Calculated properties

* IrNiO4, slab cut parallel to the (010) plane, approximately 12 Å in thickness, {110}-oriented in the parent tetragonal frame, nitrogen in place of the outermost oxygen: DFT-r2SCAN net magnetic moment μ 0.29 μB per atom
* Nb3VTe8 (space group R-3m): r2SCAN+D3(BJ) (remark: not the ground state) net magnetic moment μ 0.23 μB per atom